Computed values

| compound | symmetry | case | method | remark | result | expt. |
|---|---|---|---|---|---|---|
| Ag3Sn | - | film with its surfaces parallel to the (100) planes, around 7 angstroms thick, outermost silver swapped out for nickel | PBE | doubtful | D(E) averaged from about 0.2 eV below to about 0.2 eV above EF 0.811 states/eV per atom | - |
| AlBP2 | C2/m, monoclinic | S on the P site (next to 1 Al, 2 B and 1 P), sublattice concentration 1/24 | LDA | - | D(E) averaged from about 0.4 eV below to about 0.4 eV above EF 0.103 states/eV per atom | - |
| Pd2Te2SeS | P3m1, trigonal | neutral Se on the Pd site (next to 6 Te), relative to the pure elements, supercell of 36 atoms | r²SCAN+D3(BJ) | doubtful: it includes the strain energy of another functional's geometry | formation energy 1.54 eV | - |
| tetragonal HfO2 | - | (1 0 0) surface plane, 9.0 Å slab | PW91 | - | electron affinity (EA) 1.99 eV | HfO2 (phase not stated): electron affinity = 2.5 eV |
| ZrCl3 | P6_3/mcm, hexagonal | Ti on the Zr site, sublattice concentration 1/6 | PBE+D3(BJ) | - | a-axis lattice constant 6.289 Å; cell length c 5.961 Å; mean distance between the dopant and its 6 nearest neighbours 2.461 Å; lattice volume change on a per-atom basis -1.206 % | - |
| TaSe2 | P6_3/mmc, hexagonal | - | rVV10 | doubtful: it includes the strain energy of another functional's geometry | formation enthalpy -0.69 eV per atom | - |
| Pd3Cu | I4/mmm | (100) surface, 5.7 Å film | PBEsol | - | WF 5.13 eV | - |
| Sr2SnTiO6 | P4mm, tetragonal | - | PBE | - | ε(0) 44.9 | - |
| La3YO6 | P3m1, trigonal | N on the O site (site 3 of 6), sublattice concentration 1/18 | LDA | - | a-axis lattice constant 3.828 Å; cell length c 11.81 Å; mean distance between the dopant and its 6 nearest neighbours 2.690 Å; lattice volume change on a per-atom basis 0.574 % | - |
| Sr2AlTaO6 | P4/mmm, tetragonal | - | SevenNet-0 (machine-learned potential) | - | volume 12.4 A^3/atom | - |
| VMoS2Te2 | P-6m2 | As substituting for S, 12.5% As | PBE+D3(BJ) | - | D(E) averaged from about 0.4 eV below to about 0.4 eV above EF 0.458 states/eV per atom | - |
| defect chalcopyrite ZnGa2Se4 | I-4, tetragonal | - | PBEsol | - | crystallographic density Dx 5.253 g/cm3; ⟨dNN⟩ 2.426 Å; a-axis lattice constant 5.505 Å; cell length c 10.86 Å; mean nearest-neighbour (NN) distance of gallium for a coordination number of 4 2.423 Å | density = 5.21 g/cm³ (defect chalcopyrite, structure uncertain), a = 5.496, c = 10.99 Å (defect chalcopyrite, 298 K, structure uncertain) |